With DFT (PBE), we obtain for ordered FeGe0.25Si0.75 (space group R3, No. 146) (+1% equibiaxial strain in (0001)) a DOS(E_F) of 0.874 states/eV per atom, a spin polarization P close to the Fermi level of -58.68 %, a maximum local spin moment of 1.066 μ_B, a total energy per atom referenced to zero strain of 2.439 meV/atom and a mean in-plane stress (negative in compression) of 3.612 GPa.